Calculated properties

Compound	Symmetry	Functional	Debye temperature from elastic wave velocities [K]
HfTi2Ag2NiAl3	Amm2	DFT (PBEsol)	349.8
hexagonal Ni$_2$W	P6/mmm	hybrid DFT (HSE06)	396.0